ordered Sn0.5Ge0.5O in Imma, No. 74; vdW-DF-C09; energy relative to the P4/nmm order -4.529 meV/atom
BrClTi in F-43m, No. 216; LDA (remark: doubtful: it includes the strain energy of another functional's geometry); energy relative to the P4/nmm order -5.889 meV/atom
CNNb2 in I4/mmm, No. 139; r2SCAN+rVV10 (remark: doubtful: it includes the strain energy of another functional's geometry); energy relative to the P4/nmm order -15.07 meV/atom
Ca2TeSe in P4mm, P4mm order with 33% unlike pairs; PBE+D3(BJ); energy relative to the P4/nmm order 3.182 meV/atom